Computed values

| formula | space group | case | theory | remark | A_iso(⁸⁹Y) [MHz] | Y-89 axial HFCC b (A∥ = a_iso + 2b) [MHz] |
|---|---|---|---|---|---|---|
| cubic Y2O3 | Ia-3 | Ge on Y's site next to N on O's site, charge -1, spin 1/2, on the Y site with 6 O at a mean 2.28 Å, about C1 symmetry, nucleus: Y with 5 O at 2.24 to 2.35 Å and 1 N at 2.30 Å, 3.64 Å from the atom with the most spin | PBEsol on HSE06 geometries | this charge is never the stable one; the isotropic part lacks core polarization | -16.4 | -1.09 |
| monoclinic HfO2 | P21/c | Y on Hf's site next to Zr on Hf's site, charge +1, spin 1, about C1 symmetry, nucleus: Y with 7 O at 2.16 to 2.37 Å, part of the defect, 2.37 Å from the atom with the most spin | HSE | the isotropic part lacks core polarization | 2.29 | 0.21 |